{"formula": "rhombohedral ZrPdF6", "sg": "R-3, #148", "case": "pressure: 4.5 GPa", "xc": "DFT (PBEsol)", "volume [Å³/atom]": 13.0}
{"formula": "cubic AlRh7", "sg": "Fm-3m, #225", "case": "(001) biaxial strain, ε = -0.75%", "xc": "DFT (PBEsol)", "volume [Å³/atom]": 13.4}